Computed values

compound, space group, case, theory, remark, density of states within about 0.4 eV of the Fermi level [states/eV per atom]
MoNb2Ni, P4/mmm, "Ta_Nb, sublattice concentration 1/16", r2SCAN+SOC, -, 0.820
1T-PtSe2, -, "Hf_Pt, sublattice concentration 1/9", rVV10, doubtful: it relaxed to a cell whose proportions differ from the given one's by over 8%, 0.261